Ru(0001) with one fcc-bound H atom per top-layer Ru atom, N atom (in C12H33HfN4, which has no bond to the surface; bonded to H, 2 C and Hf) of reacted Hf(NEtMe)4 (turned into C12H33HfN4 (with H from the slab, with no bond to the surface)), surface coverage 0.63 nm⁻² | PBEsol ΔSCF on r²SCAN+rVV10 geometries (remark: its lab check passed, but had no case like this; other products may be lower; the hole is probably overscreened in this small cell) | core-level N 1s binding energy (from the Fermi level, calibrated to one measured line) 400.49 eV